First-principles data

With DFT (r2SCAN), we obtain for Tl5F3Br2 (C2/m) a B_0 of 11 GPa.

With DFT-PBEsol, we obtain for a (11-20) slab of Eu2H3Br (P-3m1) (5.9 Å film) a maximum local spin moment of 6.655 μB.

Calculations on La_Y in YRu2CP (C2/c) (1 in 6) with r²SCAN+SOC yield an electronic density of states near the Fermi level (within about 0.4 eV) of 0.351 states/eV per atom.

Calculations on Hf_Mg in chalcopyrite MgSiP2 (I-42d) (1 in 10) with DFT (r2SCAN) (remark: doubtful: two programs disagree under PBEsol) yield a net spin magnetization integrated over the cell of 1.925 μB and a maximum local spin moment of 0.745 μB.

With DFT (r2SCAN), we obtain for the (100) surface of CsKS (P4/nmm) (12.6 Å film) a surface energy γ of 0.3 J/m2.

With rev-vdW-DF2, we obtain for a (001) slab of Ti2NbSi6 (C222) (6.6 Å film) (remark: doubtful: it includes the strain energy of another functional's geometry) a surface energy γ of 2.2 J/m2.

With hybrid DFT (HSE06), we obtain for Lu_Y (next to 8 Mg and 6 Y) in SrMg5Y4 (P4/mmm) (1 in 16) a substitutional energy of 0.2 eV.

With DFT-PBEsol, we obtain for ordered PbSe0.75Te0.25 (I4/mmm) a calculated energy of the lowest unoccupied state relative to the highest occupied state of 0.021 eV and a calculated width of the largest electronic gap close to E_F of 0.219 eV.

With HISS, we obtain for a (010) slab of Cs2AgCl7 (I4/mmm) (3.8 Å film) an EA of 5.7 eV.

With SCAN+rVV10, we obtain for Sn8Si7C (Cm) a calculated energy of the lowest unoccupied state relative to the highest occupied state of 0.000 eV.

With DFT (r2SCAN), we obtain for CuCd6InO8 (P-42m) an a-axis lattice constant of 5.167 angstrom and a c-axis length of 9.324 angstrom.

With AM05, we obtain for Zr2VCo3 (R-3m) an electronic density of states near the Fermi level (within about 0.4 eV) of 1.026 states/eV per atom.

With hybrid DFT (HSE06), we obtain for a (100) slab of SrPd2Al (Pmmn) (8.6 Å film) an E_vac − E_F of 3.4 eV.

With SevenNet-l3i5 (machine-learned potential), we obtain for Ga substituting for Cd in PrNi4Cd (F-43m) (1 in 4) a substitutional energy of -0.3 eV.

With MACE-MPA-0 (machine-learned potential), we obtain for the (110) surface of TlCuZrSe3 (Cmcm) (3.7 Å film) a surface energy γ of 0.5 J/m2.

With DFT (r2SCAN), we obtain for neutral Mg_Al in MgInAl (I4mm) (27-atom cell) an electronic density of states near the Fermi level (within about 0.4 eV) of 0.413 states/eV per atom.

Calculations on Zr_Ta (site 1 of 2) in ordered Ta0.5Nb0.5As0.5P0.5 (Pc) (1 in 8) with SG4 (remark: doubtful: it includes the strain energy of another functional's geometry) yield a substitutional energy of -0.6 eV.

With r²SCAN+rVV10, we obtain for K5H4F (Immm) an E_form of -0.8 eV atom⁻¹.

With DFT (r2SCAN), we obtain for a (11-20) slab of PdNi7 (R-3m) (6.3 Å film) a net spin moment of 0.7 μ_B/atom.

With DFT (r2SCAN), we obtain for the (10-10) surface of ThNF (R-3m) (3.4 Å film) an average distance from each atom to its closest neighbor of 2.287 angstrom, a slab thickness between the outermost nuclei of 2.573 angstrom and a shortest interatomic distance of 2.082 angstrom.

With DFT-PBEsol, we obtain for neutral N_P (site 1 of 2) in Al6N3P2As (Pm) (24-atom cell) an electronic density of states near the Fermi level (within about 0.4 eV) of 0.057 states/eV per atom.

Calculations on Y substituting for Sr (15-fold site) in Sr2GeO4 (Ama2) (1 in 8) with DFT (r2SCAN) yield a net spin magnetization integrated over the cell of 1 μB and a maximum local spin moment of 0.193 μB.

Calculations on TiVB2 (Pm) with PBEsol+DMFT yield a largest long-lived d-shell local moment in the paramagnetic state of 0.158 μB, a largest instantaneous d-electron local moment of 1.798 μB and a mass enhancement m*/m of 1.185.

With DFT (r2SCAN), we obtain for the (100) surface of LaPdGaAl2 (Imm2) (8.6 Å film) an E_vac − E_F of 3.9 eV.